Simulation summary

TiSi2 (Fddd), Au on Si's site by PBEsol on r2SCAN geometries (remark: not checked against measurements) → Au impurity formation energy, referenced to bulk Au and bulk Si 1.83 eV
amorphous 2:3:1 indium-gallium-zinc oxide, O atom (neighbours Ga at 1.79 Å (which has 4 O), Zn at 1.91 Å (4 O), In at 2.16 Å (4 O); 3.14 Å from the defect) at an O vacancy holding one H (charge -1; as H on metal; the missing O was bonded to 1 In and 2 Ga; nearest metals Ga at 1.8 Å, Ga at 1.8 Å, In at 2.1 Å, Ga at 3.6 Å and Ga at 3.6 Å) by HSE06 on r2SCAN geometries (remark: such values missed their lab check; a learned potential made the glass; it may ionize in a larger cell; metals trap two of the electrons, and in HSE06 such forms are almost never as stable as charge +1) → ¹⁷O quadrupolar coupling constant C_Q -4.05 MHz, asymmetry parameter η of the electric field gradient tensor 0.34
an isolated pair of neutral Ne and Lu atoms, lowest electronic state found by scalar-relativistic r2SCAN → energy difference ΔE between the second-lowest and lowest electronic configurations found at a separation of 1.3 Å 0.68 eV, energy difference ΔE between the second-lowest and lowest electronic configurations found at a separation of 1.4 Å 0.64 eV, energy difference ΔE between the second-lowest and lowest electronic configurations found at a separation of 1.5 Å 0.59 eV, energy difference ΔE between the second-lowest and lowest electronic configurations found at a separation of 1.6 Å 0.52 eV, energy difference ΔE between the second-lowest and lowest electronic configurations found at a separation of 1.8 Å 0.34 eV, energy difference ΔE between the second-lowest and lowest electronic configurations found at a separation of 2 Å 0.16 eV
gas-phase dissociative ionization e⁻ + SnMe(OH) → SnMe + OH⁺ + 2 e⁻ by CCSD(T)//ωB97X-D3(BJ) (remark: not checked against measurements) → 0 K thermochemical threshold energy 16.90 eV